Computed values

Compound, System, Functional, Remark, "ΔEB(O 1s, initial state) with respect to the pristine-film O average [eV]", Defect-induced initial-state shift in the O 1s binding energy of the same atom [eV]
In-Ga-O in the amorphous phase (In:Ga at. ratio 2:1), "O atom (bonded to 2 In and 1 Ga; 3.10 Å from the defect) at an O vacancy holding one H (charge +1; as H on metal; the missing O was bonded to 1 In and 2 Ga; nearest metals Ga at 1.8 Å, Ga at 2.0 Å, In at 2.6 Å, In at 3.3 Å and In at 3.3 Å)", r2SCAN, "not checked against measurements; a learned potential made the glass; without the cell's charged background, about 0.2 eV higher per unit of positive charge; with the core hole its sign may differ", 0.34, 0.14
amorphous In-Ga oxide (In:Ga = 1:1), "O atom (bonded to 2 In and 1 Ga; 1.76 Å from the defect) at an O vacancy holding two H (charge +2; as one H on metal and a hydroxyl; the missing O was bonded to 3 In and 1 Ga; nearest metals In at 2.0 Å, In at 2.2 Å, Ga at 2.4 Å, In at 2.8 Å and In at 3.8 Å)", r2SCAN, "not checked against measurements; a learned potential made the glass; without the cell's charged background, about 0.2 eV higher per unit of positive charge; with the core hole its sign may differ", 0.72, 0.86